Calculated properties

CH<sub>3</sub>CH<sub>2</sub>OH* → CH<sub>3</sub>CHOH* + H* on Rh(111) precovered with 9.9 F/nm², slab cell with a surface area of 1.01 nm² by optB88-vdW//rev-vdW-DF2 (remark: the same calculation in rev-vdW-DF2 missed its lab check on clean surfaces' barriers; any barrier to entering the layer is left out) → energy of the transition state relative to the gas-phase reactant -0.75 eV
WSi<sub>2</sub>(112) surface reaction HCN* → CH* + N* (tetragonal structure, Si-terminated slab, 12.1 at./nm² of preadsorbed N), slab cell with a surface area of 1.24 nm² by optB88-vdW//rev-vdW-DF2 (remark: the same calculation in rev-vdW-DF2 missed its lab check on clean surfaces' barriers; the layer has a lower arrangement that the search missed; the barrier may be too high, as the path starts above the reactants' lowest state; the saddle has no imaginary mode on a rigid slab; the surface itself rearranges; counts from the reactant's rearranged layer; the top may be too high, as its layer is in a higher form than the reactant's; may include a further rebuilding of the surface; a lower path, on which other bonds change too, may exist; the barrier may be too low, as DFT didn't follow the whole path; any barrier to entering the layer is left out) → energy of the transition state relative to the gas-phase reactant -0.34 eV
decomposition of adsorbed BH<sub>2</sub>N(C(CH<sub>3</sub>)(NCH<sub>3</sub>))(CH<sub>3</sub>) to adsorbed N,N'-dimethylacetamidinate and adsorbed BH<sub>2</sub> over Co(0001), Me-amd: N,N'-dimethylacetamidinate by r2SCAN+rVV10//rev-vdW-DF2 (remark: the same calculation in rev-vdW-DF2 missed its lab check) → energy of the transition state relative to the gas-phase reactant -1.71 eV
reaction Cu(hfac)(cod)* → Cu(cyclo[CCH2CH2CHCHCH2CH2CH])(hfac)* + H* on Al-terminated θ-CuAl2(001), cod: 1,5-cyclooctadiene, hfac: hexafluoroacetylacetonate by RPBE//rev-vdW-DF2 (remark: a lower path, on which other bonds change too, may exist; it probably has a faster way to split) → energy of the transition state relative to the gas-phase reactant 0.75 eV
CH<sub>3</sub>OH* → CH<sub>2</sub>OH* + H* on Mo(321) precovered with 6.3 Br/nm², slab cell with a surface area of 1.11 nm² by r2SCAN+rVV10//rev-vdW-DF2 (remark: the same calculation in rev-vdW-DF2 missed its lab check on clean surfaces' barriers; the layer rearranges into a higher form than its reference, and a lower one may exist; any barrier to entering the layer is left out) → energy of the transition state relative to the gas-phase reactant 0.20 eV
Al(CH<sub>3</sub>)<sub>2</sub>Cl* → Al(CH<sub>3</sub>)Cl* + CH<sub>3</sub>* on I-precovered, Al-terminated Al<sub>3</sub>Ta(110) (5.7 I/nm²), slab cell with a surface area of 1.4 nm² by RPBE//rev-vdW-DF2 (remark: the surface itself rearranges; the saddle is mainly another motion than the bond's breaking) → energy of the transition state relative to the gas-phase reactant 0.81 eV
reaction Ni(CH2CHCH2)(Cp)* → Ni(Cp)* + CH2CHCH2* on Al/Ni-terminated NiAl(110) precovered with 5.3 CH3 per nm², slab cell with a surface area of 0.94 nm² by RPBE//rev-vdW-DF2 (remark: DFT didn't follow the whole path) → energy of the transition state relative to the gas-phase reactant 2.06 eV
the reaction Ru(C2H5)Cp(CO)2* → RuCp(CO)2* + C2H5* on Ru(0001) precovered with 5.0 C2H5 per nm², 1.59 nm² cell by rev-vdW-DF2 (remark: this method missed its lab check on clean surfaces' barriers; the layer rearranges into a higher form than its reference, and a lower one may exist; the search may have missed a lower arrangement of the layer; any barrier to entering the layer is left out) → energy of the transition state relative to the gas-phase reactant -0.33 eV